{"formula": "LiBa3LaSi2N6", "sg": "#9", "xc": "r²SCANh", "average volume per atom [Å³ per atom]": 17.5}
{"formula": "Sr2CoRuO6", "sg": "#12", "xc": "r2SCAN", "average volume per atom [Å³ per atom]": 12.2}
{"formula": "LiB4N4", "sg": "#12", "xc": "r²SCAN+rVV10", "average volume per atom [Å³ per atom]": 9.0}
{"formula": "Fe4BP2", "sg": "I4/mcm", "xc": "r2SCAN", "average volume per atom [Å³ per atom]": 10.9}
{"formula": "La12Ru36Si23C", "sg": "#187", "xc": "PBEsol", "average volume per atom [Å³ per atom]": 16.2}
{"formula": "Pr2MgNiO6", "sg": "#14", "xc": "r2SCAN", "average volume per atom [Å³ per atom]": 11.2}
{"formula": "GaTaW8Se3S15", "sg": "#164", "xc": "r2SCAN", "average volume per atom [Å³ per atom]": 21.6}
{"formula": "AgHgCd2InTeS4", "sg": "#20", "xc": "r²SCAN+rVV10", "average volume per atom [Å³ per atom]": 26.5}
{"formula": "Ca6Pd16Al7", "sg": "Fm-3m", "xc": "r2SCAN", "average volume per atom [Å³ per atom]": 17.4}
{"formula": "NiTi7O16", "sg": "#11", "xc": "r2SCAN", "average volume per atom [Å³ per atom]": 11.2}
{"formula": "Ra2InPaO6", "sg": "#123", "xc": "r2SCAN", "average volume per atom [Å³ per atom]": 16.7}
{"formula": "Pb2UO5", "sg": "#14", "xc": "HSE06+D3", "average volume per atom [Å³ per atom]": 16.2}
{"formula": "NaMoSe2", "sg": "#2", "case": "without spin polarization", "xc": "HSE06+D3", "average volume per atom [Å³ per atom]": 18.4}
{"formula": "ReFeIr2", "sg": "#123", "xc": "r2SCAN", "average volume per atom [Å³ per atom]": 13.9}
{"formula": "SnB3O6", "sg": "#205", "xc": "PBEsol", "average volume per atom [Å³ per atom]": 15.1}
{"formula": "Rh2ZnTe", "sg": "#139", "xc": "r2SCAN", "average volume per atom [Å³ per atom]": 15.6}